Relaxed structures from a DFT study of a vacancy of Cd next to a vacancy of Te in CdTe (F-43m)

They can include metastable forms and reference structures, such as a clean host or a free molecule. Learned potentials proposed many of the starting structures, and made any amorphous part.

A periodic cell (127 Cd and 127 Te atoms, charge +2), relaxed in r2SCAN:
254
Lattice="-13.1149 13.1149 13.1149 13.1149 -13.1149 13.1149 13.1149 13.1149 -13.1149" pbc="T T T"
Cd 13.111 9.845 -9.833
Te 14.755 8.205 -8.198
Te 11.468 11.48 -8.194
Cd 6.56 6.572 -6.551
Cd 13.108 6.575 -6.567
Cd 9.826 9.843 -6.551
Cd 13.109 13.116 -6.557
Cd 9.81 16.38 -6.57
Cd 16.39 9.834 -6.547
Te 8.16 11.492 -4.95
Te 8.195 4.924 -4.916
Te 14.765 4.941 -4.935
Te 11.47 8.202 -4.914
Te 18.033 8.193 -4.909
Te 14.75 11.477 -4.915
Te 11.465 14.755 -4.922
Cd 6.562 3.283 -3.273
Cd 13.137 3.315 -3.301
Cd 19.674 3.284 -3.263
Cd 3.279 6.574 -3.278
Cd 9.835 6.558 -3.276
Cd 16.393 6.557 -3.261
Cd 6.561 9.843 -3.284
Cd 13.109 9.842 -3.276
Cd 9.808 13.113 -3.303
Cd 6.542 16.381 -3.299
Te 11.46 11.483 -1.651
Te 1.64 1.637 -1.63
Te 8.21 1.645 -1.63
Te 21.295 1.637 -1.616
Te 14.831 1.706 -1.649
Te 4.919 4.927 -1.643
Te 11.477 4.912 -1.634
Te 18.028 4.907 -1.618
Te 1.636 8.202 -1.636
Te 8.198 8.202 -1.64
Te 14.751 8.2 -1.633
Te 4.918 11.479 -1.642
Te 1.641 14.756 -1.642
Te 8.189 14.756 -1.645
Te 4.916 18.029 -1.645
Cd 12.72 0.448 -0.392
Cd -0.004 0.002 0.01
Cd 6.532 0.023 -0.016
Cd 3.275 3.289 -0.001
Cd 9.81 3.315 0.026
Cd 22.941 3.284 0.008
Cd -0.006 6.56 0.006
Cd 6.544 6.575 -0.003
Cd 13.115 6.556 0.003
Cd 19.676 6.552 0.007
Cd 3.278 9.844 0
Cd 9.836 9.842 -0.002
Cd 0.006 13.116 0.001
Cd 6.554 13.116 -0.001
Cd 13.105 13.114 -0.006
Cd 3.277 16.393 -0.001
Cd 9.832 16.385 -0.005
Cd 0.002 19.675 -0.002
Cd 6.546 19.672 -0.004
Cd 3.274 22.944 -0.006
Cd 19.645 0.126 0.144
Cd 16.52 3.256 0.143
Te 8.149 -1.633 1.647
Te 21.304 -1.632 1.648
Te 24.583 1.642 1.644
Te 4.912 1.65 1.644
Te 1.635 4.921 1.641
Te 14.76 4.917 1.645
Te 4.913 8.205 1.644
Te 11.479 8.199 1.64
Te 18.032 8.194 1.643
Te 1.633 11.472 1.643
Te 8.197 11.476 1.64
Te 14.748 11.479 1.636
Te -1.634 14.752 1.644
Te 4.912 14.751 1.641
Te 11.47 14.752 1.639
Te 1.637 18.036 1.64
Te 8.182 18.021 1.629
Te -1.641 21.318 1.64
Te 4.912 21.309 1.639
Te 1.639 24.587 1.636
Te 11.463 1.705 1.719
Te 8.177 4.941 1.654
Te 21.275 4.886 1.656
Te 17.853 1.465 1.817
Cd 19.57 3.182 3.206
Cd 6.531 -3.295 3.302
Cd 3.275 -0.003 3.276
Cd 9.793 -0.017 3.261
Cd 22.93 0.013 3.292
Cd -0.006 3.279 3.28
Cd 6.55 3.281 3.291
Cd 16.404 6.541 3.291
Cd 3.277 6.555 3.278
Cd 9.853 6.555 3.281
Cd -0.01 9.829 3.278
Cd 6.566 9.833 3.279
Cd 13.121 9.836 3.281
Cd 3.273 13.111 3.279
Cd 9.831 13.114 3.281
Cd -0.005 16.404 3.279
Cd 6.548 16.387 3.283
Cd -3.283 19.69 3.282
Cd 3.274 19.671 3.281
Cd 19.644 -3.136 3.406
Cd 13.259 3.256 3.401
Cd 12.72 -3.671 3.727
Te 17.852 -1.463 4.745
Te 14.931 1.466 4.745
Te 8.21 -4.909 4.925
Te 21.295 -4.896 4.916
Te 4.912 -1.635 4.929
Te 1.636 1.636 4.915
Te 8.201 1.644 4.923
Te 21.276 1.64 4.919
Te -1.65 4.913 4.92
Te 4.916 4.925 4.927
Te 11.497 4.904 4.915
Te 18.031 4.889 4.92
Te 1.635 8.193 4.916
Te 8.205 8.191 4.921
Te 14.756 8.194 4.92
Te -1.645 11.475 4.916
Te 4.926 11.479 4.916
Te 11.481 11.48 4.916
Te -4.913 14.755 4.927
Te 1.641 14.765 4.916
Te 8.201 14.762 4.92
Te -1.647 18.043 4.922
Te 4.923 18.041 4.92
Te 14.831 -4.928 4.985
Te 11.463 -1.56 4.984
Cd 16.52 -3.137 6.536
Cd 19.57 -0.074 6.46
Cd 13.259 0.122 6.534
Cd 16.32 3.183 6.462
Cd 19.657 6.537 6.546
Cd -0.009 6.556 6.549
Cd -3.283 9.831 6.549
Cd 3.299 9.819 6.534
Cd 9.851 9.832 6.547
Cd -0.019 13.138 6.535
Cd 6.561 -6.553 6.562
Cd 13.137 -6.581 6.594
Cd 9.81 -3.253 6.595
Cd 6.55 0.011 6.56
Cd 3.278 3.271 6.551
Cd 9.85 3.283 6.562
Cd 6.56 6.561 6.564
Cd 13.119 6.551 6.562
Cd 16.392 9.835 6.558
Cd 6.557 13.126 6.554
Cd 13.11 13.115 6.568
Cd -3.277 16.398 6.565
Cd 3.287 16.397 6.554
Te 8.195 -8.196 8.203
Te 14.765 -8.214 8.22
Te 11.477 -4.914 8.191
Te 18.028 -4.898 8.187
Te 8.177 -1.625 8.22
Te 14.76 -1.634 8.196
Te 4.916 1.647 8.204
Te 11.497 1.636 8.183
Te 18.03 1.64 8.168
Te -4.92 4.92 8.199
Te 1.624 4.906 8.185
Te 8.201 4.918 8.197
Te 14.767 4.885 8.164
Te -1.641 8.198 8.2
Te 4.921 8.205 8.212
Te 11.478 8.195 8.201
Te 18.031 8.191 8.193
Te -4.933 11.464 8.186
Te 1.644 11.482 8.152
Te 8.217 11.49 8.18
Te -8.191 14.756 8.205
Te -1.634 14.76 8.213
Te 4.92 14.759 8.205
Te 11.467 14.758 8.207
Cd 9.835 -6.555 9.837
Cd 13.115 -3.276 9.834
Cd 3.277 -0.001 9.834
Cd 9.853 0.002 9.834
Cd 16.404 0.012 9.82
Cd -0.009 3.269 9.835
Cd 6.56 3.285 9.84
Cd 13.12 3.283 9.83
Cd 3.274 6.524 9.803
Cd 16.39 6.532 9.812
Cd -3.284 6.555 9.835
Cd 9.834 6.559 9.838
Cd -6.569 9.831 9.836
Cd 13.117 9.834 9.839
Cd 0.021 9.859 9.774
Cd 6.592 9.861 9.812
Cd -3.314 13.113 9.805
Cd 3.257 13.098 9.797
Cd 13.108 -9.846 9.854
Cd 6.544 -3.282 9.853
Cd 9.832 13.118 9.854
Te 11.47 -8.193 11.482
Te 8.198 -4.919 11.481
Te 4.913 -1.635 11.484
Te 11.479 -1.64 11.478
Te 1.635 1.636 11.473
Te 8.205 1.642 11.47
Te -1.641 4.921 11.477
Te 4.921 4.933 11.484
Te 11.478 4.922 11.474
Te -4.918 8.198 11.477
Te 1.606 8.179 11.458
Te 8.188 8.201 11.48
Te 14.759 8.185 11.464
Te -1.659 11.445 11.458
Te -8.203 11.475 11.474
Te 11.474 11.476 11.483
Te 4.981 11.554 11.465
Cd 3.725 9.442 12.721
Cd 3.278 -3.278 13.123
Cd 9.836 -3.281 13.121
Cd 6.566 0 13.112
Cd 3.299 3.255 13.098
Cd 9.851 3.268 13.111
Cd 0.021 6.495 13.139
Cd 6.591 6.533 13.14
Cd 9.829 9.839 13.119
Cd -3.344 9.86 13.139
Te -1.659 8.179 14.724
Te 11.46 -4.93 14.763
Te 8.197 -1.639 14.756
Te 4.927 1.636 14.759
Te 1.644 4.873 14.761
Te 8.217 4.9 14.769
Te 4.981 8.185 14.833
Cd 9.808 -6.582 16.393
Cd 6.555 -3.28 16.395
Cd 3.273 0 16.39
Cd 9.832 0.001 16.393
Cd -0.02 3.256 16.417
Cd 6.557 3.274 16.406
Cd -3.314 6.525 16.392
Cd 3.258 6.517 16.377
Te 8.189 -4.924 18.035
Te 4.912 -1.638 18.031
Te 1.641 1.637 18.044
Te -1.634 4.934 18.04
Te 4.92 4.926 18.038
Cd 6.548 0.003 19.666
Cd -3.277 3.286 19.677
Cd 3.288 3.275 19.676
Te 1.637 -1.639 21.315
Cd 3.275 0.002 22.95

A periodic cell (127 Cd and 127 Te atoms, charge +2), relaxed in HSE06:
254
Lattice="-13.1276 13.1276 13.1276 13.1276 -13.1276 13.1276 13.1276 13.1276 -13.1276" pbc="T T T"
Cd 9.845 13.161 -9.778
Te 8.211 8.204 -8.183
Te 14.766 8.229 -8.207
Te 11.497 11.492 -8.206
Cd 13.113 6.607 -6.576
Cd 9.801 16.383 -6.576
Cd 9.845 9.91 -6.548
Te 14.777 4.963 -4.96
Te 8.112 11.521 -4.985
Te 8.186 4.953 -4.929
Te 11.46 8.227 -4.927
Te 11.46 14.763 -4.931
Te 4.964 14.81 -4.698
Cd 6.549 3.302 -3.293
Cd 19.705 3.296 -3.292
Cd 9.836 6.578 -3.28
Cd 16.418 6.576 -3.293
Cd 6.562 9.863 -3.275
Cd 13.111 9.869 -3.294
Cd 9.796 13.122 -3.318
Cd 6.641 16.488 -3.159
Cd 3.295 13.141 -3.132
Te 14.851 1.722 -1.715
Te 4.92 4.948 -1.654
Te 18.057 4.93 -1.659
Te 14.779 8.237 -1.673
Te 11.456 11.497 -1.664
Te 1.642 1.642 -1.633
Te 11.488 4.922 -1.646
Te 1.649 8.162 -1.574
Te 8.2 8.215 -1.643
Te 4.95 11.464 -1.572
Te 1.618 14.797 -1.572
Te 8.238 14.76 -1.595
Te 4.914 18.084 -1.595
Cd 13.144 6.61 -0.054
Cd -0.006 0.011 0.012
Cd 6.535 0.016 -0.016
Cd 3.278 3.3 -0.013
Cd 9.781 3.315 -0.037
Cd 22.962 3.29 0.001
Cd -0.013 6.529 0.046
Cd 6.554 6.58 -0.004
Cd 19.699 6.553 0.002
Cd 3.28 9.835 0.044
Cd 9.848 9.85 -0.002
Cd -0.011 13.127 0.043
Cd 6.583 13.131 0.043
Cd 13.113 13.119 -0.017
Cd 3.285 16.429 0.043
Cd 0.004 19.694 -0.002
Cd 3.272 22.959 -0.017
Cd 19.627 0.186 0.057
Cd 16.594 3.218 0.058
Te 8.177 -1.629 1.65
Te 21.384 -1.548 1.555
Te 4.915 1.65 1.633
Te 11.433 1.617 1.645
Te 24.592 1.636 1.647
Te 8.199 4.936 1.647
Te 21.304 4.894 1.645
Te 14.861 4.975 1.555
Te 11.496 8.196 1.631
Te 18.045 8.183 1.647
Te 14.764 11.488 1.625
Te 8.199 18.046 1.636
Te 1.642 24.61 1.625
Te 1.641 4.899 1.665
Te -1.662 8.185 1.659
Te 4.928 8.192 1.668
Te 1.632 11.479 1.665
Te 8.225 11.478 1.663
Te -1.655 14.775 1.668
Te 4.924 14.77 1.661
Te 1.632 18.071 1.663
Te 17.878 1.469 1.77
Cd 12.833 3.688 2.872
Cd 19.598 3.188 3.158
Cd 6.545 -3.287 3.31
Cd 9.783 -0.057 3.339
Cd 3.274 -0.003 3.269
Cd -0.017 3.266 3.289
Cd 6.549 3.286 3.271
Cd 3.279 6.547 3.291
Cd 9.833 6.594 3.283
Cd 16.442 6.564 3.35
Cd -0.016 9.83 3.286
Cd 6.572 9.844 3.287
Cd 13.134 9.849 3.267
Cd 3.278 13.124 3.289
Cd 9.857 13.125 3.297
Cd -0.002 16.418 3.287
Cd 6.564 16.41 3.294
Cd -3.252 19.679 3.283
Cd 3.278 19.703 3.297
Cd 0.003 22.98 3.267
Cd 12.734 -3.675 3.705
Te 8.232 -4.899 4.929
Te 4.917 -1.628 4.927
Te 1.638 1.63 4.917
Te 8.193 1.642 4.926
Te 21.252 1.635 4.925
Te 18.044 4.843 4.924
Te -1.67 4.898 4.925
Te 4.927 4.913 4.933
Te 11.485 4.93 4.945
Te 1.631 8.188 4.921
Te 8.208 8.205 4.939
Te 14.773 8.215 4.922
Te -1.659 11.477 4.921
Te 4.932 11.488 4.922
Te 11.51 11.485 4.921
Te -4.934 14.773 4.933
Te 1.642 14.779 4.922
Te 8.223 14.782 4.923
Te -1.642 18.055 4.939
Te 4.935 18.07 4.923
Te 14.84 -4.89 5.015
Te 11.519 -1.569 5.014
Te 17.377 -0.998 4.998
Te 15.412 0.967 4.997
Cd -0.02 6.543 6.542
Cd -3.304 9.826 6.542
Cd 3.302 9.816 6.527
Cd -0.03 13.149 6.527
Cd 6.577 13.137 6.548
Cd 3.291 16.423 6.548
Cd 13.149 -6.58 6.621
Cd 19.638 -6.553 6.577
Cd 6.575 -6.546 6.564
Cd 3.279 -3.271 6.571
Cd 9.828 -3.26 6.62
Cd 0.001 0.011 6.573
Cd 6.548 -0.002 6.578
Cd 19.536 0.106 6.609
Cd 16.515 3.127 6.608
Cd 9.856 3.229 6.577
Cd 3.281 3.261 6.553
Cd 6.578 6.541 6.565
Cd 19.665 6.519 6.551
Cd 13.192 6.564 6.579
Cd 9.888 9.832 6.552
Cd -3.305 16.425 6.565
Cd 16.354 -3.062 6.699
Cd 13.347 -0.055 6.698
Te 14.802 4.83 8.142
Te 1.639 11.485 8.139
Te 14.79 -8.211 8.229
Te 4.933 -4.908 8.199
Te 11.476 -4.933 8.221
Te 18.022 -4.842 8.162
Te 1.639 -1.63 8.206
Te 8.198 -1.619 8.229
Te 4.918 1.642 8.213
Te 11.567 1.613 8.162
Te -4.916 4.93 8.216
Te 1.618 4.896 8.182
Te 8.234 4.904 8.198
Te -1.647 8.2 8.191
Te 4.933 8.197 8.203
Te 11.508 8.178 8.2
Te 18.044 8.179 8.197
Te -4.951 11.464 8.182
Te 8.244 11.496 8.167
Te -8.205 14.765 8.213
Te -1.65 14.78 8.203
Te 4.935 14.781 8.187
Te 14.715 -1.694 8.497
Cd 16.414 -6.519 9.834
Cd 9.891 0.005 9.833
Cd -0.019 3.263 9.839
Cd 6.583 3.267 9.835
Cd 3.276 6.518 9.783
Cd 16.403 6.514 9.81
Cd -3.277 6.569 9.845
Cd 9.859 6.555 9.847
Cd -6.583 9.827 9.839
Cd 13.151 9.83 9.834
Cd 0.015 9.861 9.757
Cd 6.623 9.852 9.781
Cd -3.329 13.122 9.783
Cd 3.266 13.112 9.751
Cd 9.857 13.137 9.835
Cd 0.006 16.47 9.781
Cd 13.126 -9.848 9.863
Cd 9.83 -6.579 9.862
Cd 6.561 -3.283 9.863
Cd 3.281 -0.005 9.855
Cd 13.144 3.28 9.852
Cd -9.852 13.127 9.855
Cd 13.025 -3.384 10.012
Te 1.605 8.178 11.442
Te -1.669 11.452 11.442
Te 5.003 11.569 11.413
Te 11.485 -8.207 11.495
Te 8.201 -4.924 11.495
Te 4.923 -1.639 11.495
Te 1.631 1.64 11.483
Te 8.229 1.639 11.473
Te -1.636 4.927 11.49
Te 4.916 4.913 11.463
Te 11.496 4.918 11.484
Te -4.919 8.21 11.49
Te 8.204 8.207 11.482
Te 14.779 8.174 11.464
Te -8.206 11.477 11.483
Te 11.518 11.498 11.454
Te -4.933 14.762 11.463
Te 8.212 14.776 11.468
Te 11.443 -1.632 11.554
Cd 3.705 9.502 12.656
Cd -0.345 13.551 12.656
Cd 3.292 -3.287 13.139
Cd 6.582 -0.003 13.114
Cd 3.297 3.254 13.112
Cd 9.862 3.272 13.123
Cd 0.023 6.504 13.145
Cd 6.596 6.5 13.091
Cd -3.342 9.87 13.145
Cd 9.892 9.862 13.073
Cd 9.81 -3.295 13.173
Cd -3.252 3.278 13.155
Cd -6.569 6.594 13.155
Te -1.661 8.186 14.733
Te 8.18 -1.64 14.793
Te -1.623 1.634 14.785
Te 4.931 1.634 14.76
Te 1.652 4.896 14.778
Te 8.217 4.918 14.774
Te -8.213 8.223 14.785
Te 4.899 8.152 14.772
Te 11.477 8.214 14.758
Cd 6.97 9.551 15.999
Cd 9.816 -6.593 16.411
Cd 6.548 -3.299 16.417
Cd 3.278 -0.007 16.397
Cd 9.829 -0.002 16.419
Cd -0.005 3.264 16.438
Cd 6.567 3.268 16.399
Cd -3.316 6.531 16.418
Cd 3.224 6.502 16.467
Te 4.911 -1.644 18.044
Te 8.179 -4.951 18.052
Te 1.654 1.636 18.054
Te 4.924 4.912 18.053
Te -1.617 4.951 18.057
Cd 3.292 -3.28 19.701
Cd 0.011 -0.002 19.698
Cd 6.542 -0.001 19.68
Cd -3.265 3.293 19.691
Cd 3.28 3.267 19.705
Te 1.651 -1.642 21.334
Te -1.627 1.651 21.327
Te -4.917 4.929 21.319

A periodic cell (127 Cd and 127 Te atoms), relaxed in HSE06:
254
Lattice="-13.1276 13.1276 13.1276 13.1276 -13.1276 13.1276 13.1276 13.1276 -13.1276" pbc="T T T"
Cd 13.117 13.132 -13.117
Cd 13.117 9.856 -9.841
Te 8.203 8.215 -8.206
Te 14.769 8.212 -8.209
Te 11.477 11.49 -8.203
Cd 6.571 6.587 -6.556
Cd 13.121 6.58 -6.571
Cd 16.405 9.845 -6.556
Cd 9.835 9.853 -6.551
Cd 13.116 13.126 -6.565
Cd 9.81 16.386 -6.587
Te 8.175 11.502 -4.952
Te 8.206 4.926 -4.921
Te 14.782 4.945 -4.94
Te 4.921 8.215 -4.923
Te 11.486 8.207 -4.919
Te 14.764 11.488 -4.922
Te 11.474 14.77 -4.929
Te 8.202 18.048 -4.925
Cd 6.566 3.288 -3.28
Cd 13.151 3.319 -3.302
Cd 19.698 3.29 -3.259
Cd 3.286 6.581 -3.279
Cd 9.85 6.564 -3.277
Cd 16.414 6.566 -3.264
Cd 13.126 9.846 -3.276
Cd 6.576 9.853 -3.292
Cd 9.821 13.12 -3.306
Cd 6.54 16.386 -3.317
Te 14.844 1.711 -1.652
Te 11.476 11.493 -1.651
Te 8.198 14.77 -1.652
Te 4.924 18.044 -1.653
Te 1.642 1.636 -1.633
Te 8.216 1.646 -1.633
Te 21.331 1.64 -1.631
Te 4.923 4.926 -1.641
Te 11.492 4.918 -1.635
Te 18.049 4.922 -1.631
Te 1.638 8.21 -1.64
Te 8.208 8.207 -1.641
Te 14.765 8.206 -1.635
Te 4.924 11.49 -1.649
Cd 12.748 0.449 -0.379
Cd 6.539 0.019 -0.016
Cd 3.277 3.289 0
Cd 9.824 3.319 0.024
Cd -0.002 6.57 0
Cd 6.556 6.58 -0.005
Cd 13.144 6.551 0.018
Cd 9.851 9.846 -0.001
Cd 16.414 9.835 0.01
Cd 3.286 9.856 -0.01
Cd 0.009 13.132 -0.01
Cd 6.562 13.126 -0.01
Cd 13.122 13.118 -0.004
Cd 3.279 16.408 -0.01
Cd 9.84 16.395 -0.01
Cd 0 19.697 -0.001
Cd 6.548 19.686 -0.01
Cd 3.272 22.969 -0.004
Cd 19.672 0.156 0.151
Cd 16.565 3.263 0.151
Te 8.164 -1.635 1.647
Te 21.322 -1.635 1.647
Te 4.918 1.648 1.646
Te 24.605 1.643 1.644
Te 1.636 4.924 1.642
Te 14.774 4.913 1.647
Te 4.918 8.212 1.643
Te 11.491 8.206 1.639
Te 18.052 8.196 1.645
Te 1.638 11.484 1.639
Te 8.205 11.488 1.637
Te 14.766 11.485 1.639
Te -1.634 14.764 1.643
Te 4.92 14.766 1.636
Te 11.482 14.764 1.639
Te 8.192 18.039 1.628
Te 1.642 18.051 1.637
Te -1.641 21.338 1.639
Te 4.918 21.329 1.639
Te 1.639 24.612 1.639
Te 11.475 1.711 1.717
Te 8.187 4.945 1.655
Te 21.303 4.894 1.656
Te 17.879 1.47 1.801
Cd 19.589 3.18 3.199
Cd 6.539 -3.298 3.302
Cd 3.274 -0.002 3.28
Cd 9.818 -0.019 3.264
Cd 22.944 0.012 3.294
Cd -0.011 3.281 3.28
Cd 6.564 3.282 3.292
Cd 16.421 6.535 3.294
Cd 3.282 6.561 3.276
Cd 9.862 6.566 3.287
Cd -0.005 9.841 3.272
Cd 6.571 9.845 3.278
Cd 13.137 9.835 3.287
Cd 3.279 13.125 3.275
Cd 9.842 13.121 3.283
Cd -0.001 16.417 3.278
Cd 6.554 16.4 3.283
Cd -3.28 19.709 3.287
Cd 3.275 19.688 3.283
Cd 19.672 -3.131 3.438
Cd 13.278 3.263 3.438
Cd 12.748 -3.661 3.731
Te 17.878 -1.481 4.752
Te 14.927 1.47 4.752
Te 8.216 -4.916 4.928
Te 4.918 -1.636 4.93
Te 1.636 1.639 4.921
Te 8.216 1.644 4.926
Te 21.294 1.636 4.918
Te -1.653 4.916 4.925
Te 4.922 4.927 4.929
Te 11.496 4.922 4.922
Te 18.045 4.885 4.918
Te 1.638 8.201 4.919
Te 8.207 8.205 4.924
Te 14.771 8.196 4.925
Te -1.645 11.484 4.919
Te 4.93 11.492 4.919
Te 11.494 11.488 4.918
Te -4.919 14.768 4.929
Te 1.646 14.776 4.919
Te 8.209 14.774 4.923
Te -1.641 18.054 4.924
Te 4.928 18.055 4.923
Te 14.844 -4.934 4.993
Te 11.475 -1.565 4.993
Cd 16.565 -3.131 6.545
Cd 19.589 -0.083 6.462
Cd 13.278 0.156 6.545
Cd 16.325 3.18 6.462
Cd 19.668 6.529 6.541
Cd -0.011 6.559 6.549
Cd -3.288 9.835 6.549
Cd 3.301 9.829 6.54
Cd -0.017 13.147 6.54
Cd 6.567 -6.562 6.57
Cd 13.151 -6.585 6.601
Cd 9.824 -3.258 6.601
Cd 6.564 0.01 6.564
Cd 3.282 3.273 6.555
Cd 9.868 3.289 6.572
Cd 6.57 6.565 6.567
Cd 13.134 6.553 6.576
Cd 9.861 9.84 6.557
Cd 16.407 9.835 6.563
Cd 6.563 13.137 6.565
Cd 13.127 13.123 6.572
Cd -3.281 16.416 6.567
Cd 3.291 16.409 6.565
Te 8.206 -8.203 8.208
Te 14.781 -8.222 8.227
Te 4.923 -4.923 8.208
Te 11.492 -4.917 8.2
Te 8.187 -1.627 8.227
Te 14.774 -1.635 8.195
Te 4.922 1.646 8.21
Te 11.496 1.64 8.204
Te 18.045 1.636 8.167
Te 1.627 4.911 8.193
Te 8.207 4.924 8.207
Te 14.783 4.894 8.176
Te -1.641 8.206 8.209
Te 4.928 8.212 8.217
Te 11.489 8.204 8.209
Te 18.052 8.193 8.199
Te -4.935 11.474 8.193
Te 1.646 11.492 8.165
Te 8.226 11.5 8.188
Te 14.769 11.482 8.206
Te -8.2 14.768 8.209
Te -1.634 14.774 8.217
Te 4.925 14.772 8.216
Cd 9.85 -6.559 9.846
Cd 13.144 -3.265 9.834
Cd 3.282 -0.007 9.843
Cd 9.862 0.005 9.849
Cd 16.421 0.012 9.817
Cd -0.011 3.267 9.841
Cd 6.57 3.285 9.848
Cd 13.134 3.294 9.836
Cd 3.283 6.529 9.811
Cd 16.401 6.54 9.822
Cd -3.292 6.554 9.836
Cd -6.579 9.835 9.841
Cd 0.021 9.867 9.788
Cd 6.6 9.87 9.825
Cd -3.317 13.129 9.811
Cd 3.263 13.109 9.819
Cd 13.121 -9.853 9.862
Cd 6.556 -3.288 9.862
Cd 9.845 6.568 9.851
Cd 13.127 9.844 9.852
Cd 9.848 13.133 9.863
Te 11.486 -8.201 11.489
Te 8.208 -4.923 11.489
Te 4.917 -1.64 11.494
Te 11.491 -1.644 11.488
Te 1.638 1.637 11.483
Te 8.207 1.642 11.487
Te 14.771 1.643 11.478
Te -1.641 4.926 11.488
Te 4.928 4.935 11.494
Te 11.489 4.927 11.487
Te -4.92 8.206 11.488
Te 1.617 8.189 11.472
Te 8.199 8.21 11.493
Te 14.775 8.194 11.477
Te -8.21 11.484 11.483
Te -1.657 11.464 11.471
Te 11.487 11.484 11.492
Te 4.992 11.563 11.476
Cd 3.73 9.466 12.749
Cd 9.835 -9.833 13.135
Cd 6.576 -6.574 13.135
Cd 9.851 -3.283 13.128
Cd 6.571 -0.004 13.128
Cd 3.301 3.258 13.112
Cd 9.861 3.274 13.122
Cd 0.021 6.506 13.149
Cd -3.34 9.867 13.149
Cd 9.833 9.863 13.145
Cd 6.6 6.543 13.152
Te -1.657 8.189 14.746
Te 11.476 -4.933 14.775
Te 8.205 -1.645 14.77
Te 4.93 1.637 14.774
Te 1.646 4.882 14.774
Te 8.226 4.905 14.782
Te 4.992 8.194 14.845
Cd 9.821 -6.588 16.402
Cd 6.562 -3.293 16.408
Cd 3.279 -0.007 16.407
Cd 9.842 0.001 16.403
Cd -0.017 3.258 16.429
Cd 6.563 3.282 16.42
Cd -3.317 6.529 16.411
Cd 3.263 6.536 16.391
Te 4.92 -1.646 18.048
Te 8.198 -4.935 18.053
Te 1.645 1.637 18.058
Te -1.634 4.935 18.056
Te 4.925 4.934 18.054
Cd 6.554 0 19.682
Cd -3.281 3.285 19.698
Cd 3.291 3.283 19.691
Te -1.641 1.642 21.336
Cd 3.275 0.001 22.97
